Simulation summary

HSE06 gives CaMgZn2In [I-4m2] (on the lattice of CaMgZn2Al) (remark: without LO-TO splitting) an ω_max(Γ) of 252 cm⁻¹.

rVV10 predicts that hexagonal SnSTe [No. 186] (uniaxial strain ε = -1% along [1-100]) has a lowest q = 0 optical phonon frequency ν_opt (minus sign if imaginary) of 23.86 cm⁻¹.

PBEsol predicts that orthorhombic Nb₂Ni intermetallic [No. 69] has a shear sound speed (polycrystalline) of 2.774 km s⁻¹ and a θ_D from the mean sound velocity of 375.7 K.

r²SCAN+D3(BJ)-ATM predicts that zinc-blende aluminium phosphide [No. 216] (uniaxial strain ε = +3.6% along [111]) has an E(ε) − E(0) of 13.11 meV/atom and a σ (uniaxial, tension positive) of 5.739 GPa.